DFT results

When MnFe2Pd9 (P4/mmm, No. 123) is calculated with r2SCAN meta-GGA, the single-crystal elastic constant C11 is 236 GPa, the single-crystal elastic constant C12 is 151 GPa, the single-crystal elastic constant C13 is 150 GPa, the single-crystal elastic constant C33 is 237 GPa, the single-crystal elastic constant C44 is 94.7 GPa and the single-crystal elastic constant C66 is 95.0 GPa.

When Ho2Cu(SO4)2(TeO3)2 (P-1) is calculated with r2SCAN meta-GGA, the single-crystal elastic constant C11 is 134 GPa, the single-crystal elastic constant C12 is 26.7 GPa, the single-crystal elastic constant C13 is 42.9 GPa, the single-crystal elastic constant C22 is 113 GPa, the single-crystal elastic constant C23 is 42.0 GPa and the single-crystal elastic constant C33 is 91.6 GPa.

When Pd8Ge2Se (C2/m, No. 12) is calculated with r2SCAN meta-GGA, the single-crystal elastic constant C44 is 56.5 GPa, the single-crystal elastic constant C55 is 25.0 GPa, the single-crystal elastic constant C66 is 47.0 GPa, the single-crystal elastic constant C15 is -11.0 GPa, the single-crystal elastic constant C25 is 7.9 GPa and the single-crystal elastic constant C35 is 0.4 GPa.

When C11H24BrNO2 (P-1, No. 2) is calculated with r²SCAN+rVV10, the single-crystal elastic constant C45 is 1.3 GPa, the single-crystal elastic constant C46 is -1.5 GPa and the single-crystal elastic constant C56 is 0.3 GPa.